Computed values

DFT (r2SCAN) gives Li2AgNbO4 (No. 31) a formation energy of -2.15 eV/atom.
r2SCAN+rVV10 predicts that Y2SiBr2 (No. 166) has a formation energy of -1.60 eV/atom.
DFT (r2SCAN) predicts that Rb2Pt3Te4 (R-3m) has a formation energy of -0.70 eV/atom.
DFT (r2SCAN) gives Sm2Mg3In (R-3m) a formation energy of -0.30 eV/atom.
r2SCAN+rVV10 gives Sc2CF2 (No. 166) a formation energy of -2.70 eV/atom.
DFT (PBE) predicts that Cs2SrAu4 (Pbam) has a formation energy of -0.35 eV/atom.
DFT (r2SCAN) gives Na2Pd3H9 (No. 164) a formation energy of -0.18 eV/atom.
DFT (r2SCAN) gives RbAg (Pm-3m) a formation energy of 0.15 eV/atom.
DFT (r2SCAN) predicts that K2MnCrF6 (I4/mmm) has a formation energy of -2.92 eV/atom.
r2SCAN+rVV10 gives TiRuAs (P-62m) a formation energy of -0.79 eV/atom.
DFT (PBE) predicts that Na3VO4 (No. 31) has a formation energy of -2.17 eV/atom. In the lab, Na3VO4 (phase not stated) shows a formation enthalpy of -420 kcal/mol (298 K).
DFT (PBE) predicts that KNbO2 (P63/mmc) has a formation energy of -2.08 eV/atom.
DFT (r2SCAN) predicts that LuOCl (No. 59) has a formation energy of -3.31 eV/atom. Experiment gives LuOCl (phase not stated) a formation enthalpy of -227 kcal/mol (298 K).
r2SCAN+U gives BeFeF4 (I-4) a formation energy of -2.89 eV/atom.
DFT (PBE) gives Ag4GeTe3 (No. 166) a formation energy of -0.03 eV/atom.
DFT (PBEsol) predicts that CoRh (No. 51) has a formation energy of 0.07 eV/atom.
HSEsol gives BaCu2TiSe4 (No. 13) a formation energy of -1.23 eV/atom.
r2SCAN+rVV10 gives HgSi2O4Cl2 (No. 166) a formation energy of -2.24 eV/atom.
DFT (r2SCAN) gives CuCo3Os4O12 (Im-3) a formation energy of -0.92 eV/atom.
DFT (r2SCAN) predicts that NbCrGe (No. 189) has a formation energy of -0.30 eV/atom.
r2SCAN+U predicts that Na5Co3O8 (No. 1) has a formation energy of -1.36 eV/atom.
DFT (r2SCAN) predicts that VFeH (No. 51) has a formation energy of -0.07 eV/atom.
DFT (r2SCAN) gives CuFeF6 (No. 102) a formation energy of -2.12 eV/atom.
r2SCAN+rVV10 predicts that CaBe(OH)4 (No. 43) has a formation energy of -1.91 eV/atom.
DFT (r2SCAN) predicts that Sr2AlSbO6 (I4/mmm) has a formation energy of -2.77 eV/atom.
r2SCANh gives NaLi2BeAlS4 (No. 12) a formation energy of -1.36 eV/atom.
DFT (PBE) predicts that ThMnNiGe2 (No. 119) has a formation energy of -0.54 eV/atom.
DFT (PBE) gives Rb2AuTaSe4 (Fddd) a formation energy of -0.91 eV/atom.
r2SCAN+rVV10 predicts that KMnHCl2 (P4/mmm) has a formation energy of -1.39 eV/atom.
DFT (r2SCAN) gives Li2Mg3SnTe2 (No. 166) a formation energy of -0.73 eV/atom.
DFT (r2SCAN) predicts that ReC (No. 187) has a formation energy of 0.19 eV/atom.
DFT (PBE) predicts that LiB3 (No. 127) has a formation energy of -0.24 eV/atom.